First-principles data

formula & system & theory & remark & C 1s core ionization energy (relative to the vacuum level of the surface with no adsorbate, calibrated using one experimental peak) [eV] \\
\hline
hydroxylated β-Ga$_{2}$O$_{3}$(010) (5.8 terminal OH/nm², 5.8 bridging OH/nm²) & C atom (in CHO2; bonded to H and 2 O) of the adsorbed product of the step OH* + HCOOH → O2CH* + H2O, coverage 0.73 per nm² & HSE06 ΔSCF on r2SCAN+rVV10 geometries & its lab check passed, but had no case like this; the product may have lower forms; less sure, as electrons probably drifted into a level that the hole pulls down & 294.18 \\